First-principles data

[DFT-r2SCAN] orthorhombic Zr₅In [Cmmm]: formation energy from the elements = -0.18 eV atom⁻¹
[rVV10] monoclinic NbMo₂S₂Se₄ [Cm]: formation energy from the elements = -0.78 eV atom⁻¹
[DFT-r2SCAN] tetragonal BaFe₂Se₄ [I4/m] (remark: not the ground state; doubtful): formation energy from the elements = -0.69 eV atom⁻¹
[SevenNet-l3i5+D3(BJ) (machine-learned potential)] monoclinic Hg₂Zn₅S₆Se [Cm]: formation energy from the elements = -0.65 eV atom⁻¹
[DFT-HSE06] tetragonal Ir₈Ni [I4/mmm] (remark: doubtful: it includes the strain energy of another functional's geometry): formation energy from the elements = 0.06 eV atom⁻¹
[PET-OMat-S (machine-learned potential)] monoclinic Sc₄CoRh₅Sn₄ [Pm]: formation energy from the elements = -0.80 eV atom⁻¹
[DFT-HSE06] monoclinic Cd₂Si₂SbAs₃ [C2]: formation energy from the elements = -0.14 eV atom⁻¹
[MACE-MPA-0 (machine-learned potential)] orthorhombic RbBaBr₃ [Pmmn]: formation energy from the elements = -2.17 eV atom⁻¹
[DFT-HSE06] cubic NbPtCu₄ [F4̄3m] (remark: doubtful: it includes the strain energy of another functional's geometry): formation energy from the elements = -0.16 eV atom⁻¹
[DFT-r2SCAN] Rh3Cu7 [C2/m]: formation energy from the elements = 0.05 eV atom⁻¹
[DFT-PBEsol] monoclinic K₄InBr₂Cl₃ [C2/m]: formation energy from the elements = -1.68 eV atom⁻¹
[DFT-HSE06] rhombohedral Pt₃Ag [R3̄m] (remark: doubtful: it includes the strain energy of another functional's geometry): formation energy from the elements = -0.02 eV atom⁻¹